First-principles data

short-circuited Ru(0001)/Hf0.5Zr0.5O2(111)/Ru(0001) capacitor with a polar Pca2_1 film, 6 cation planes thick, ordered alloy, hcp Ru strained to fit the film, abrupt single-domain model, polarization relative to cubic fluorite, Al replacing the metal in the top electrode's first plane, P pointing away from the top interface | LDA on r2SCAN+rVV10 geometries (remark: the same calculation in HSE06 missed its lab check) | n-type SBH (polarization away from the interface) 0.86 eV | electron Schottky barrier height with polarization pointing toward the interface 1.68 eV | hole Schottky barrier height with polarization pointing away from the interface 3.11 eV | Φ_p (P pointing toward the interface) 2.29 eV
pristine Pt(111), surface Pt atom (bonded to 9 Pt, and to O of the adsorbate; 0.1 Å above the adsorbate-free surface's top heavy atom) beside the adsorbed product of the step AlMe2(OiPr) → AlMe(OiPr)* + Me*, θ = 0.94 nm⁻² | r2SCAN on r2SCAN+rVV10 geometries (remark: the program warned about the relaxation's electronic state; the product may have lower forms) | Bader atomic charge q(Pt) in the electronic ground state 0.12 e | Bader charge on core-ionised Pt, counting the hole's positive charge 0.14 e
bare Mo(110) surface, band of the C-H stretch of CH bonded to two C, Mo and Pt (mixed with the C-H stretch of CH bonded to two C and three Mo; one mode per cell) at the reacting site after the step Pt(MeCp)Me3 → Pt(MeCp)Me2* + Me*, 1.1 nm² supercell | rev-vdW-DF2 (remark: not checked against measurements; other bonds also changed, which the equation doesn't show; the product may have lower forms) | infrared intensity per cell for polarization perpendicular to the surface 0.4 km/mol
cyclo[C(CH3)CH2CH2CH2CH] on the Al-terminated D0₂₃-ZrAl3 (110) facet | rev-vdW-DF2 (remark: this method missed its lab check on binding energies) | ΔG of adsorption at 200 °C and a pressure of 10 Pa, harmonic adsorbate model 0.46 eV | ΔG of adsorption at 300 °C and a pressure of 10 Pa, harmonic adsorbate model 0.74 eV | ΔG of adsorption at 400 °C and a pressure of 10 Pa, harmonic adsorbate model 1.01 eV
Co (space group P63/mmc, #194), [1-100] shear on (0001) at fixed hydrostatic p = 8 GPa, other σ_ij relaxed, σ and ε taken with respect to the unsheared state at p | DFT (PBEsol) | true shear stress at a shear strain of 1.4% 1.73 GPa | true shear stress at a shear strain of 3.5% 4.25 GPa | true shear stress at a shear strain of 7% 7.75 GPa | true shear stress at a shear strain of 8.8% 8.74 GPa | true shear stress at a shear strain of 9.6% 8.86 GPa | true shear stress at a shear strain of 10.5% 8.70 GPa
amorphous In-Zn-O with In:Zn = 1:1, O atom (bonded to 3 Zn; to 1 In and 3 Zn without the defect; 3.41 Å from the defect) at interstitial H (charge -1; as a hydroxyl; nearest metals In at 2.2 Å, Zn at 2.3 Å, Zn at 2.3 Å, Zn at 2.5 Å and Zn at 2.8 Å) | HSE06 on r2SCAN geometries (remark: such values missed their lab check; a learned potential made the glass; it may ionize in a larger cell; metals trap two of the electrons, and in HSE06 such forms are almost never as stable as charge +1) | C_Q(¹⁷O) 5.20 MHz
dmap adsorbed on Ni-terminated δ-Ni2Si(100) (axes b < a < c) precovered with 15.3 Si per nm², 1.05 nm² cell, dmap: 1-dimethylamino-2-propoxide | rev-vdW-DF2 | shortest adsorbate-to-substrate O–Si bond distance 1.70 Å | shortest adsorbate-to-substrate N–Si bond distance 2.19 Å | longest intra-adsorbate C-C bond length 1.53 Å | C–O bond distance in the adsorbate 1.43 Å | d_max(C-N) within the adsorbate 1.50 Å
attack of aqueous F⁻, accompanied by NH4⁺, on SiGe (modeled by the GeH(SiH3)(OH)-SiH3 cluster) with rupture of the Ge–Si bond, 3 extra explicit H2O, [preassociated etchant] = 1 M, direct route, no adduct | ωB97M-V/C-PCM//B3LYP-D4 (remark: this method missed its lab check; rough, as its top isn't a saddle; ωB97M-V's barriers for Ge and SiGe are far above those from measured etch rates) | Δ‡G at 25 °C (greatest increase from the reactants or any preceding local minimum) 131.6 kJ/mol | common logarithm of the transition-state theory (TST) rate per bond per second with 1 molar pre-associated etchant at 25 °C -10.3
β-Ga2O3 (space group C2/m, #12), substitutional arsenic on the gallium site, charge +1, spin 1/2, on the Ga site with 4 O at a mean 1.84 Å, about Cs symmetry, nucleus: O with 1 As at 1.92 Å and 3 Ga at 2.04 to 2.08 Å, 1.92 Å from the atom with the most spin | PBEsol on HSE06 geometries (remark: this charge is never the stable one) | isotropic hyperfine parameter a for ¹⁷O -143 MHz | anisotropic part b of the ¹⁷O hyperfine interaction (A∥ = a_iso + 2b) -34.2 MHz | ¹⁷O quadrupolar coupling constant C_Q -4.22 MHz | spin-up minus spin-down electron count in the atom's Voronoi cell 0.211 electrons
hexagonal La2O3 (space group P-3m1), Al on La's site next to Zr on La's site, charge 0, spin 1/2, about Cs symmetry, nucleus: Zr with 5 O at 2.05 to 2.34 Å and 1 Al at 3.12 Å, part of the defect and with the most spin | DD-PBE0 on HSE06 geometries (remark: hardly checked against measurements for such a metal; this charge is never the stable one; the orbital term is left out, and may be large; the isotropic part lacks core polarization) | anisotropic component (A∥ − A_iso)/2 of the ⁹¹Zr hyperfine tensor -4.94 MHz
bare Cu(111), surface Cu atom (bonded to 9 Cu, and to Si of the adsorbate; level with the adsorbate-free surface's top heavy atom) beside intact adsorbed SiF3, coverage 1.14 per nm² | RPBE ΔSCF on r2SCAN+rVV10 geometries (remark: its lab check passed, but had no case like this) | Cu 2p3/2 binding energy (referenced to the Fermi level, calibrated to one measured line) 933.24 eV | Cu 2p3/2 chemical shift referenced to the substrate's own Cu 2p3/2 line 0.43 eV
amorphous Ru50Ti50 with one Ti atom replaced by Ge, site-averaged | r2SCAN meta-GGA (remark: not checked against measurements; a learned potential made the glass; only 1 site gave a value) | E_sub (vs. bulk Ge and bulk Ti) 0.11 eV
amorphous In-Ga-Zn oxide (In:Ga:Zn = 10:1:1), In atom (bonded to 6 O; 3.96 Å from the defect) at interstitial H (charge -1; as H on metal; nearest metals In at 1.8 Å, Zn at 2.2 Å, In at 2.8 Å, In at 3.2 Å and In at 3.2 Å) | LAK on r2SCAN geometries (remark: such values missed their lab check, which had only other elements; a learned potential made the glass; usually not the lowest form at this charge; includes a lasting rearrangement of the glass) | ¹¹⁵In quadrupole coupling C_Q (eQV_zz/h) 264 MHz
H-terminated diamond(111) (one H per surface C atom), band of the torsion of CH3 bonded to N (mixed with the skeletal bend at Hf bonded to C and three N; Hf-N stretch of N bonded to two C and Hf; the lower in wavenumber of 2 such; one mode per cell) at the reacting site after the step C-H* + Hf(NMe2)4 → C-Hf(NMe2)3* + HNMe2, 0.9 nm² supercell | r2SCAN+rVV10 (remark: not checked against measurements; the product may have lower forms; less sure, as it couples to atoms that were held) | infrared intensity per cell for polarization perpendicular to the surface 5.4 km/mol
monoclinic HfO2, sulfur-niobium pair (S_O–Nb_Hf), charge 0, spin 1/2, on the O site with 3 Hf at a mean 2.08 Å, about C1 symmetry, nucleus: O with 1 Nb at 2.11 Å and 3 Hf at 2.15 to 2.24 Å, 2.11 Å from the atom with the most spin, the higher in isotropic coupling's size of 2 such | HSE06 hybrid DFT | ¹⁷O principal hyperfine coupling constant (smallest in magnitude) 4.33 MHz | intermediate-magnitude principal value of the ¹⁷O hyperfine tensor 5.44 MHz | largest-magnitude principal value of the ¹⁷O hyperfine tensor -13.2 MHz | core spin-polarisation contribution to A_iso(¹⁷O) 3.49 MHz
zinc-blende GaP (space group F-43m), interstitial H, charge +1, C3v symmetry, local vibrational mode: the 2nd highest of 4, 2-fold degenerate | r2SCAN meta-GGA | vibrational frequency in the harmonic approximation 432 1/cm | harmonic wavenumber for a supercell of 64 lattice sites with single-k-point sampling 429 1/cm
TaP (space group I41md, #109), freestanding 1.14 nm (001) film, 8 atomic planes, different top and bottom terminations (top: Ta), ordered array of 9 N adatoms per nm² on the upper surface, at 300 K, current flow in the poorer-conducting in-plane ⟨100⟩ direction | RPBE on rescaled r2SCAN geometries (remark: not checked against measurements) | Sharvin conductance per unit width 4.95 G₀/nm | ballistic conductance per unit cross-sectional area 0.334 ×10¹⁵ S/m² | ballistic G/A as a fraction of the bulk value 6.63 | relative conductivity σ/σ_bulk (constant-τ approximation, same τ for both) 4.70
near-interfacial O_i defect in an a-La2O3/a-SiO2 stack, depth 4.8 Å in amorphous SiO2 measured from interface 2, bonds to 1 O and 1 Si in the 0 charge state and to 2 Si in the -2 state | HSE06 hybrid DFT (remark: one site in one model; a metastable level; this method missed its lab check) | thermodynamic charge-state transition energy (0/-1) measured from the valence band top of amorphous La2O3 1.74 eV | CTL (0/-1) depth below the a-La2O3 CBM 2.99 eV | thermodynamic charge-state transition energy (0/-1) measured from the valence band top of amorphous SiO2 3.95 eV | CTL (0/-1) depth below the a-SiO2 CBM 3.53 eV
O vacancy near the interface of amorphous Al2O3 on monolayer MoS2, interface 2, depth 5.3 Å into a-Al2O3, 3 aluminum neighbors | r2SCAN+rVV10 (remark: one site in one model; shallow levels aren't counted; a nearby site is lower; a lower state of another sort isn't counted; a lower structure may be missing) | equilibrium defect charge for any Fermi-level position within the band gap of monolayer MoS2 2 e
bare NiSi(010), in the setting Pnma, whose b is the shortest axis, surface Si atom (bonded to 4 Ni and Si, and to S of the adsorbate; 0.1 Å above the adsorbate-free surface's top heavy atom; one of 2 alike) beside intact adsorbed SF4, coverage 0.89 per nm² | r2SCAN ΔSCF on r2SCAN+rVV10 geometries (remark: its lab check passed, but had no case like this; the thin slab distorts; the surface is metastable, as it has a lower form; at best metastable, as a reacted form is lower) | Si 2p3/2 binding energy (referenced to the Fermi level, calibrated to one measured line) 99.21 eV | Si 2p3/2 chemical shift referenced to the substrate's own Si 2p3/2 line -0.36 eV | Si 2p3/2 CLS in the initial-state approximation, relative to the substrate peak -0.25 eV | core-hole screening contribution to the Si 2p3/2 BE shift relative to the substrate signal -0.11 eV
pristine Rh(111), ordered monolayer of the phosphonic acid C4H11O3P (R-PO(OH)2 → RPO3* + H2, R = butyl), 4.02 molecules per square nanometre, with 1 in the computational cell | rev-vdW-DF2 (remark: this kind of calculation missed its lab check; such tilts were far too large) | polar angle of the tail axis measured from the substrate normal 45 °
α-cristobalite SiO2(101) with 4.9 Q³ silanols/nm², W atom (in CH3F4W; bonded to 4 F and C, and to O of the surface) of the adsorbed product of the step O-WF5* + AlMe3 → O-WMeF4* + AlMe2F (earlier: WF6 binds at O-H and loses F as HF), θ = 0.61 nm⁻² | HSE06 ΔSCF on r2SCAN+rVV10 geometries (remark: not checked against measurements; the product may have lower forms; less sure, as electrons probably drifted into a level that the hole pulls down; less sure for a transition metal in a compound) | W 4f7/2 binding energy shift relative to W bonded to 6 F in gas-phase WF6 -2.90 eV
monoclinic ZrO2 (space group P21/c), Cl on O's site next to Si on Zr's site, charge 0, spin 1/2, on the O site with 3 Zr at a mean 2.09 Å, about C1 symmetry | PBEsol on HSE06 geometries (remark: this charge is never the stable one) | integrated spin density summed over all Cl sites 0.01 electrons | integrated spin density summed over all O sites 0.31 electrons | integrated spin density summed over all Si sites 0.00 electrons | integrated spin density summed over all Zr sites 0.68 electrons
GaP(001)-2×2:H, neutral Te atom on P's site, dimers with one H each, 1.18 nm² simulation cell | rev-vdW-DF2//r2SCAN+rVV10 (remark: r2SCAN+rVV10 missed its lab check) | segregation energy from the ninth to the third atomic layer (negative if favourable) -0.50 eV | segregation energy from the ninth to the fifth atomic layer (negative if favorable) -0.11 eV | segregation energy from the ninth to the seventh atomic layer (negative if favorable) -0.11 eV